Compound; Space group; System; Functional; Remark; Result
Cu6 Ge1 Zn1; P-6m2; -; DFT-r2SCAN; -; mean atomic volume 12.1 A^3/atom
Ga1 H1 Na1 Sb1; P3m1; -; TASK; -; electron band mass 0.26 mₑ
chalcopyrite BeGeN2; -; -; optPBE-vdW; -; mean atomic volume 9.5 A^3/atom
Au3 Fe1; Pmmn; -; DFT-r2SCAN; without LO-TO splitting; highest phonon wavenumber at q = 0 (without LO–TO splitting) 171 1/cm
Cu1 Ni3; I4/mmm; -; DFT-r2SCAN; -; mean atomic volume 10.7 A^3/atom
MgZn4Te5; I-4m2; -; DFT-PBEsol; -; elastic Debye temperature θD 212.1 K
ordered AlP0.6Sb0.4; I-4m2; -; vdW-DF-C09; -; mean atomic volume 24.2 A^3/atom
Al1 Si3 Sr2; P-6m2; -; DFT (LDA); doubtful; average DOS within approximately ±0.2 eV of the Fermi level 0.447 states/eV per atom
InB4PSb4; I-4; -; DFT-r2SCAN; -; "direction-averaged optical dielectric constant 13.88; mean long-wavelength refractive index 3.726"
Mg2 Si2 Y1; P4/mmm; -; HSEsol; -; softest optical mode frequency at q = 0 (negative if unstable) 150.9 1/cm
Hf2 N1 Si1; P63/mmc; -; DFT-PBEsol; without LO-TO splitting; highest phonon wavenumber at q = 0 (without LO–TO splitting) 541 1/cm
Cs2NaSbSe4; I-42m; -; DFT-HSE06; -; theoretical E_gap 2.71 eV
Ge1 H2 Rb1; C2; -; DFT-HSE06; -; E_f -0.15 eV/atom
Al1 La2 Mg1; Fm-3m; lattice parameters set to MgY2Al values; SG4; without LO-TO splitting; highest phonon wavenumber at q = 0 (without LO–TO splitting) 248 1/cm
rock-salt YN; Fm-3m; [001] axis strained uniaxially by -1.5%; DFT-HSE06; -; softest optical mode frequency at q = 0 (negative if unstable) 180.5 1/cm
La1 Mg1 Y1; I4mm; shear strain of +3.38% between the [110] and [001] directions; DFT-r2SCAN; -; "average DOS within approximately ±0.4 eV of the Fermi level 1.150 states/eV per atom; strain energy Es 3.784 meV/atom; shear stress 1.159 GPa"